Simulation summary

[a mean-field microkinetic model on r2SCAN+rVV10//rev-vdW-DF2 (worse than guessing on published processes)] ABC-type thermal ALD of Ir on Ir(111) (A = IrH(PF3)4, B = O3, C = H2), doses: 10 Pa for 2 s then 100 Pa for 10 s then 100 Pa for 10 s, with 5 s purges (remark: this model missed its lab check; saturation is unsure, as dense layers rebuild the surface; self-limited growth; the precursor alone deposits more if its residues can form a compound; growth that counts as self-limited may still rise with the dose): net per-cycle Ir growth at 400 °C = 0.73 atoms/nm²